DFT results

The recoil ejection of GeO from the surface of bare buckled-dimer Ge(100)-p(2×2) + O (1.6 nm⁻²) (kick along the outward normal to the group GeO as a whole with ligands that it shared with its neighbours, which has 3 Ge-Ge, 1 Ge-O and 1 O-Ge bonds to the surface and whose Ge lies 0.82 Å below the highest atom, 1.28 nm² cell at 0 K, one trajectory after a recoil of 6.565 eV) was studied in r2SCAN molecular dynamics, where its maximum substrate atom displacement at the moment of GeO escape equals 0.57 Å.
The recoil ejection of AlF from the surface of initially clean Al(111) with 4.8 F atoms added per nm² (kick along the outward normal to the group AlF as a whole, which has 3 Al-F bonds to the surface and whose Al lies 1.63 Å below the highest atom, 0.83 nm² cell at 0 K, one trajectory after a recoil of 9.877 eV) was studied in r2SCAN molecular dynamics, where its maximum substrate atom displacement at the moment of AlF escape equals 1.22 Å.